Calculated properties

Calculations on the band of the Al-N stretch of N bonded to Al and two C (mixed with the symmetric N-C stretch of CH3 bonded to N; one mode per cell) at the reacting site after the step Hf(NMe2)4 → Hf(NMe2)3* + NMe2* on bare (111)-oriented Al (computational cell 1.1 nm² in area) with rev-vdW-DF2 (remark: not checked against measurements; the product may have lower forms) yield an infrared intensity (per cell, field normal to the surface) of 2.6 km/mol. Calculations on the band of the up-and-down vibration of H bonded to three Rh (mixed with the in-plane vibration of H bonded to three Rh; 3 modes per cell) at the reacting site before the step SiH3* → SiH2* + H* (earlier: SiH4 dissociates at its bond to H) on bare (111)-oriented Rh (computational cell 1.0 nm² in area) with r²SCAN+rVV10 (remark: not checked against measurements; two H had left the Si atom beforehand, which the equation doesn't show) yield an infrared intensity (per cell, field normal to the surface) of 0.0 km/mol. Calculations on the band of the Si-O stretch of O bonded to Si and Zr (one mode per cell) at the reacting site after the step O-SiMe3* + ZrCp(NMe2)3 → O-Zr(C5H5)(NMe2)2* + SiMe3(NMe2) (earlier: SiMe3(NMe2) binds at O-H and loses NMe2 as HNMe2) on (101)-oriented alpha-cristobalite SiO2 with 4.9 Q3 Si-OH surface sites per nm² (computational cell 1.6 nm² in area) with r²SCAN+rVV10 (remark: not checked against measurements; the product may have lower forms) yield an infrared intensity (per cell, field normal to the surface) of 310 km/mol. With r²SCAN+rVV10, we obtain for the band of the symmetric C-H stretch of CH3 bonded to Si (the lower in wavenumber of 2 such; one mode per cell) at the reacting site after the step SiMe3(NMe2) → SiMe3* + NMe2* on clean GaN(10-10) (computational cell 1.0 nm² in area) (remark: not checked against measurements; the product may have lower forms) an infrared intensity (per cell, field normal to the surface) of 4.1 km/mol. With rev-vdW-DF2, we obtain for the band of the symmetric C-H stretch of CH3 bonded to N (the higher in wavenumber of 2 such; 2 modes per cell) at the reacting site after the step Hf(NEtMe)4 → Hf(NEtMe)3* + NEtMe* on clean (100) face of germanium with p(2×2)-ordered buckled dimers (computational cell 1.3 nm² in area) (remark: not checked against measurements; the product may have lower forms) an infrared intensity (per cell, field normal to the surface) of 12 km/mol. With r²SCAN+rVV10, we obtain for the band of the symmetric Si-C stretch of CH3 bonded to Si (one mode per cell) at the reacting site after the step SiMe3(NMe2) → SiMe3* + NMe2* on bare (110)-oriented Cu (computational cell 1.1 nm² in area) (remark: not checked against measurements; the product may have lower forms) an infrared intensity (per cell, field normal to the surface) of 7.1 km/mol. Calculations on the band of the bend of OH bonded to Ga (one mode per cell) at the reacting site after the step O-SiH2(NEt2)* + H2O → O-SiH2(OH)* + HNEt2 (earlier: SiH2(NEt2)2 binds at O-H and loses NEt2 as HNEt2) on amorphous InGaZnO4 surface carrying 6.9 × 10¹⁴ OH/cm² (computational cell 1.2 nm² in area) with rev-vdW-DF2 (remark: not checked against measurements; one small patch, and a learned potential made the glass; the product may have lower forms) yield an infrared intensity (per cell, field normal to the surface) of 10 km/mol. Calculations on the band of the less bonded N-H stretch of hydrogen-bonded NH2 bonded to Hf and Si (one mode per cell) at the reacting site before the step N-HfCl3* + NH3 → N-HfCl2(NH2)* + HCl (earlier: HfCl4 binds at N-H and loses Cl as HCl) on (0001) face of beta-Si3N4 carrying 6.0 NH2 sites and 6.0 NH sites per nm² (computational cell 1.5 nm² in area) with DFT-PBEsol (remark: not checked against measurements; rough, from few k-points) yield an infrared intensity (per cell, summed over both in-plane directions) of 34 km/mol. Calculations on the band of the twist of GeH2 bonded to two Ge (one mode per cell) at the reacting site after the step Ge2H6(g) → Ge2H5* + H* (at the two atoms of one dimer (bare Si and bare Ge)) on otherwise H-covered Si(001)-2×1 (2.4 nm² cell) with rev-vdW-DF2 (remark: not checked against measurements; the product may have lower forms) yield an infrared intensity (per cell, field normal to the surface) of 12 km/mol. With rev-vdW-DF2, we obtain for the band of the antisymmetric deformation of CH3 bonded to O (2 modes per cell) at the reacting site before the step OMe* → O* + CH3* (earlier: OMe is adsorbed alone) on bare (110)-oriented Mo (computational cell 1.1 nm² in area) (remark: not checked against measurements) an infrared intensity (per cell, field normal to the surface) of 0.0 km/mol. With r²SCAN+rVV10, we obtain for the band of the Mo-O stretch of O bonded to Mo (one mode per cell) at the reacting site after the step N-H* + MoO2Cl2 → N-MoO2Cl* + HCl on aminated monoclinic-phase HfO2(001) surface with 3.8 nm⁻² bridging NH2 plus 3.8 nm⁻² bridging OH (computational cell 1.1 nm² in area) (remark: not checked against measurements; the product may have lower forms) an infrared intensity (per cell, field normal to the surface) of 77 km/mol. With DFT-PBEsol, we obtain for the band of the W-F stretch of F bonded to W (one mode per cell) at the reacting site before the step WF5* → WF4* + F* (earlier: WF6 dissociates at its bond to F) on bare (0001)-oriented Ru (computational cell 1.0 nm² in area) (remark: not checked against measurements) an infrared intensity (per cell, field normal to the surface) of 52 km/mol. Calculations on the band of the Al-O stretch of OH bonded to Al and Mo (one mode per cell) at the reacting site after the step O-H* + MoO2Cl2 → O-MoO2Cl* + HCl on AlN(10-10) surface with each top-layer Al capped by one OH and each top-layer N by one H (computational cell 0.9 nm² in area) with r²SCAN+rVV10 (remark: not checked against measurements; the product may have lower forms) yield an infrared intensity (per cell, field normal to the surface) of 15 km/mol. With rev-vdW-DF2, we obtain for the band of the S-H stretch of hydrogen-bonded SH2 bonded to Zn (the higher in wavenumber of 2 such; one mode per cell) at the reacting site after the step S-H* + SiMe3(NMe2) → S-SiMe3* + HNMe2 on H2S/zb-ZnS(110) (one molecule per top-layer Zn, 1/3 dissociated into SH and H) (computational cell 1.2 nm² in area) (remark: not checked against measurements; the product may have lower forms) an infrared intensity (per cell, field normal to the surface) of 0.0 km/mol.